Q: What does HSE06 on r2SCAN geometries give for crystalline silicon (Fd-3m) doped to 1.5×10²¹ cm⁻³ with substitutional beryllium (3.12 atomic percent) (periodic neutral impurities, r2SCAN lattice of the undoped host, spin-orbit coupling neglected) (remark: not checked against measurements)?
A: The doping-induced shift of the lowest sublevel of the split valence band edge is -0.860 eV, the spectral weight in the lowest-energy level arising from valence band edge splitting is 8 %, the doping-induced shift of the second-lowest sublevel of the split valence band edge is 0.366 eV and the spectral weight of the second-lowest VBM-derived level is 91 %.

Task: estimate the DD-PBE0 on HSE06 geometries result for Sn on Si's site next to interstitial Cu in α-quartz SiO2 in P3221 (charge +2, spin 1/2, about C1 symmetry, nucleus: O with 1 Si at 1.67 Å, 1 Cu at 1.87 Å and 1 Sn at 2.00 Å, 1.87 Å from the atom with the most spin).
Answer: a_iso(¹⁷O) -32.9 MHz, A_dip(¹⁷O) (A∥ = A_iso + 2A_dip) -8.65 MHz, CQ(¹⁷O) 5.34 MHz and spin density integrated over the atom's Voronoi cell 0.042 electrons